Be2HgCd2Te5 (space group R3m) by TM => calculated smallest direct gap 0.888 eV
Sb2S2Se (space group R-3m) by CHGNet 0.3.0+D3(BJ) (machine-learned potential) => wavenumber of the lowest-lying optical phonon at the Brillouin zone centre (negative if imaginary) 29.53 cm-1
Ca2BaI6 (space group R-3m), with the lattice vectors of BaPb2I6 by hybrid DFT (HSE06) => calculated band gap E_g 4.1 eV
Al2Ga2In3As7 (space group R3m), with the lattice vectors of In3Ga2Al2P7 by DFT (r2SCAN) => calculated smallest direct gap 0.914 eV
Mn3MgSeSTe2 (space group Pm) by DFT (LDA) (remark: not the ground state) => max. atomic spin moment m_s 4.766 μ_B
Cd2PbSSe2 (space group P3m1) by r2SCAN-L => ΔH_f -0.7 eV atom⁻¹
Al3RhS6 (space group R-3), -0.8% uniaxial deformation along [0001] by DFT (r2SCAN) => calculated band gap E_g 1.3 eV
211 MAX phase AlV2C by DFT (LDA) => volume per atom 11 Å3/atom
MgCd2Se2Te (space group Cm) by sX-LDA => calculated band gap E_g 1.5 eV
Pt3Mg2As (space group R-3m) by SevenNet-0 (machine-learned potential) => wavenumber of the lowest-lying optical phonon at the Brillouin zone centre (negative if imaginary) -26.99 cm-1
AgCuSrGeS3Se (space group P1) by AM05 (remark: doubtful: it includes the strain energy of another functional's geometry) => ΔH_f -0.7 eV atom⁻¹
Ga2Al2BN5 (space group Imm2) by DFT-PBEsol => bulk modulus B 218 GPa
ordered Mg0.25Cd0.75S (space group P3m1), -1.5% uniaxial deformation along [0001] by hybrid DFT (HSE06) => calculated smallest direct gap 2.570 eV, energy difference ΔE with respect to the unstrained lattice 1.148 meV per atom, σ (uniaxial, tension positive) -0.969 GPa
Cs2SeI4 (space group I4/mmm) by HISS => C33 12.49 GPa, C44 4.61 GPa, ν (Hill average) 0.255, polycrystalline longitudinal sound velocity 1.781 km/s, polycrystalline transverse sound velocity 1.022 km/s, Θ_D (elastic) 90.13 K
In2Ga2AlN5 (space group R3m) by PBE0 => calculated smallest direct gap 2.261 eV
AlAuSe2O8 (space group C2/m) by hybrid DFT (HSE06) => calculated smallest direct gap 3.384 eV
AgAuTlBiCl6 (space group R3) by DFT-PBEsol (remark: doubtful: the cell and its end members may not have kept one structure) => formation energy referenced to the R3 phases of Ag2TlBiCl6 and Au2TlBiCl6 6.892 meV per atom
MoAl2Cu (space group Pmmm) by DFT (r2SCAN) => volume per atom 14 Å3/atom
BaAg2GeSSe3 (space group P1), +2% uniaxial strain along [100], other dimensions held by PET-OMat-S (machine-learned potential) (remark: without LO-TO splitting) => highest Γ-point phonon frequency 334 cm-1
In5AgLa (space group P4/mmm) by HISS+SOC => density of states N(E) averaged over approximately E_F ± 0.2 eV 0.351 states/eV per atom
Nb4B2SnTe (space group P-6m2), +2.4% uniaxial deformation along [11-20] by MS-PBEl => density of states N(E) averaged over approximately E_F ± 0.2 eV 0.376 states/eV per atom, energy difference ΔE with respect to the unstrained lattice 4.616 meV per atom, σ (uniaxial, tension positive) 4.202 GPa
La4Sr2BaO9 (space group R3) by DFT-PBEsol => volume per atom 18 Å3/atom
RhRu3 (space group Pmm2) by DFT (LDA) => volume per atom 13 Å3/atom
InGa2P3 (space group C222) by r2SCAN+rVV10+SOC (remark: doubtful: it includes the strain energy of another functional's geometry) => ΔH_f -0.4 eV atom⁻¹
r-BN, +2% uniaxial deformation along [11-20] by rev-vdW-DF2 (remark: doubtful: two programs disagree under rev-vdW-DF2) => c-axis lattice thermal conductivity at 300 K 9.970 W/m-K [experimental value: unstrained BN (hexagonal (α-BN), P63/mmc): thermal conductivity = 2.9 W/(m K) (along c)]
Na2AlGaS4 (space group I-4) by DFT (LDA) => Θ_D (elastic) 233.5 K
BNbO4 (space group F-43m), +2% biaxial strain in the (001) plane by DFT-PBEsol (remark: without LO-TO splitting) => highest Γ-point phonon frequency 1097 cm-1
LaAg2Ca (space group Fm-3m) by LDA (VWN) => density of states N(E) averaged over approximately E_F ± 0.2 eV 0.751 states/eV per atom, mean carrier speed at the Fermi energy 4.363 10⁵ m/s
CaGa2Sb2O7 (space group R32) by DFT (LDA) => wavenumber of the lowest-lying optical phonon at the Brillouin zone centre (negative if imaginary) -98.70 cm-1
Cu3Sr2Ge (space group R-3m), with the lattice vectors of Sr2Pd3Ge by HISS => density of states N(E) averaged over approximately E_F ± 0.2 eV 0.370 states/eV per atom
Mn2N (space group P63/mmc), (0001) in-plane biaxial strain of +3.6% by vdW-DF => volume per atom 10 Å3/atom
CdZn4Se2Te3 (space group R3m), +2% uniaxial strain along [1-100], other dimensions held by DFT-PBEsol => wavenumber of the lowest-lying optical phonon at the Brillouin zone centre (negative if imaginary) 25.77 cm-1